Formula & Method & C–H distance in the transition state, breaking bond [Å] & ν‡ (magnitude of the imaginary frequency, fixed slab) [cm^-1] & net Bader charge of the adsorbate at the transition state [e] & ZPE correction to the forward barrier [eV] \\
\hline
the reaction CH3NC(CH2)O* → CH3NC(CH)O* + H* on Ru(10-11) & rev-vdW-DF2 & 1.57 & 832 & -0.74 & -0.13 \\